Within r2SCAN, the F-Y pair (FO–YLa) in A-lanthanum(III) oxide (charge +1, on the O site with 6 La at 2.73 Å) is found to have a Bader charge of O (mean over 2 atoms 2.2 Å from the defect's centre) of -1.39 e, a Bader charge of O (mean over 2 atoms 2.9 Å from the defect's centre) of -1.45 e, a Bader charge of La (mean over 2 atoms 3.1 Å from the defect's centre) of 2.10 e, a Bader charge of O (one atom 3.2 Å from the defect's centre) of -1.36 e, a Bader charge of La (mean over 2 atoms 3.2 Å from the defect's centre) of 2.09 e and a Bader charge of O (one atom 3.3 Å from the defect's centre) of -1.38 e.